DFT-LDA gives SrCaAuAs in F$\bar{4}$3m (remark: doubtful: the gap is so narrow that the bands may be inverted) an average electron effective mass of 0.11 m_e.
rev-vdW-DF2 predicts that BaIn2Te2Se2 in C2 has an average electron effective mass of 0.32 m_e.
DFT (r2SCAN) predicts that GaB$_3$N$_4$ in P$\bar{4}$3m has an average electron effective mass of 0.48 m_e.
r²SCAN+rVV10 predicts that SrCd$_5$O$_6$ in C2/m has an average electron effective mass of 0.21 m_e.